Simulation summary

## a-InGaZnO4 at a low density of 5.53 g/cm³, O atom (bonded to 1 In, 1 Ga and 1 Zn; 3.08 Å from the defect) at interstitial H (charge +1; as a hydroxyl; nearest metals Ga at 2.4 Å, In at 2.7 Å, Ga at 2.8 Å, Zn at 2.9 Å and Ga at 2.9 Å)
r2SCAN results
remark: not checked against measurements; a learned potential made the glass; without the cell's charged background, about 0.2 eV higher per unit of positive charge; with the core hole its sign may differ
initial-state O 1s binding-energy shift (relative to its element's mean in the defect-free film): -0.17 eV
initial-state O 1s binding-energy shift (relative to the same atom without the defect): 0.32 eV